crystal & space group & system & functional & remark & result \\
\hline
lanthanum lutetium oxide(11$\bar{2}$0) surface & No. 156 & 5.6 Å film & HSE06 & - & E$_{vac}$ − E$_{VBM}$ 4.92 eV \\
LaSnSe & I4/mmm & neutral Sn vacancy, 30-atom cell & rev-vdW-DF2 & - & density of states within about 0.4 eV of the Fermi energy 0.561 states/eV per atom \\
FeB4 & P63/mmc & (10-10) surface, 9.9 Å film & HSE06 & doubtful: it includes the strain energy of another functional's geometry & surface energy γ 2.42 J m⁻² \\
arsenic & No. 164 & neutral V$_{\mathrm{As}}$, 36-atom cell, from the pure elements & HSE06+D3(BJ) & doubtful: it includes the strain energy of another functional's geometry & formation energy E$_f$ 2.41 eV \\
CaTi$_2$O$_4$ & No. 63 & Sn$_{\mathrm{Ti}}$, 1 in 12 & r2SCAN & - & cell length a 3.093 Å; length of lattice vector b 9.788 Å; lattice parameter c 10.19 Å; ⟨d$_{NN}$⟩ (dopant site, 6-fold coordination) 2.303 Å; ΔV/V (per-atom volumes) 3.208 % \\
PbAt2 & R-3m & sheet, 1 layer & LDA & - & electron affinity 4.24 eV \\
ordered Sn$_{0.125}$Ge$_{0.125}$Si$_{0.75}$ & No. 156 & Ga$_{\mathrm{Ge}}$, 1 in 4 & r2SCAN+SOC & doubtful: it includes the strain energy of another functional's geometry & substitution energy 0.22 eV \\
SrZn$_3$ & No. 166 & - & PBEsol & - & formation energy -0.19 eV/atom \\